Q: What does r2SCAN+rVV10 on rescaled r2SCAN geometries give for He(i) in tetragonal NbAl3 in I4/mmm (in equilibrium with helium at 1 bar, assuming no compound precipitates) (remark: not checked against measurements)?
A: The log10 of the solubility in He atoms per host atom (100 °C) is -59.8, the log10 of the solubility in He atoms per host atom (400 °C) is -36.1 and the log10 of the solubility in He atoms per host atom (800 °C) is -25.1.